Calculated properties

Within r²SCAN, Hf1 Mg3 Sc4 in P4/mmm is found to have a computed band gap of 0.0 eV.
Within HSE, the La8 Zn1 (110) surface in I4/mmm (22.6 Å film) is found to have a computed band gap of 0.0 eV.
Within rVV10, a 2D sheet of Sb1 Sc1 Se2 Te1 in Cm (1 layer) is found to have a computed band gap of 1.0 eV.
Rh5 V3 in Amm2 was studied in HSE, where its computed band gap equals 0.0 eV.
Hf1 Ni1 Rh1 Sn1 in F-43m was studied in HSE, where its computed band gap equals 0.0 eV.
Within HSEsol, Ir3 Y2 Zr1 in P63/mmc is found to have a computed band gap of 0.0 eV.
Within GW (G₀W₀@r²SCAN), a 2D sheet of Co1 I3 in R-3 (2 layers) is found to have a computed band gap of 2.4 eV.
Within HSE, the Mg1 Rh4 Sb2 Y1 (11-20) surface in R-3m (11.1 Å film) is found to have a computed band gap of 0.0 eV.